DFT results

## bare Cu(111), reaction HfCl4 → HfCl3* + Cl* at a full inhibitor layer of 1,2,4-triazole (bound by triazole → C2H2N3* + ½ H2; 5.4 per nm²), less one molecule per cell,, 1.48 nm² cell, gas at 10 Pa
transition-state theory on r2SCAN+rVV10 results
remark: not checked against measurements; the inhibitors move aside, over an unknown barrier; with estimated vibrations
Arrhenius activation energy of the surface reaction starting from the adsorbed state at 250 °C: 0.27 eV
log10 A (s⁻¹), reaction from the adsorbed state, 250 °C: 13.1
log10 of the rate constant from the adsorbed state in s⁻¹ at 250 °C: 10.5
log10(k_rev/s⁻¹) at 250 °C: 11.6
log10 of the forward rate per site in s⁻¹ at 250 °C, ignoring the reverse reaction: 4.1

## Ti-doped polar orthorhombic ZrO2 (Pca2₁) with Ti on 6.25% of cation sites, zero external stress, one Zr30Ti2O64 SQS supercell, one domain, index 1 for the long axis and 3 for the polar axis, pointing along P relative to fluorite
r2SCAN+rVV10 results
remark: not checked against measurements
e33: -2.12 C/m2
e31: -2.80 C/m2
e32: -2.52 C/m2
e15: -0.47 C/m2
e24: 0.67 C/m2